Computed values

When Pd5Co (space group P4/mmm) is calculated with r2SCAN meta-GGA (remark: not the ground state), the volume is 14.4 Å^3/atom. We ran DFT (PBEsol) on NaMg4PAs2 (space group P4/mmm) and found that its volume is 23.1 Å^3/atom.